Calculated properties

Crystal  Symmetry  Theory  AFM ordering temperature (T_N) [K]  T_MF [K]  Weiss temperature [K]  Bandwidth of spin-wave excitations [meV]  Fastest spin-wave speed [km/s]  Lowest magnon velocity [km/s]
CuAl2Cr3Se8  R3m  r²SCAN  83  185  135  52  4.0  3.0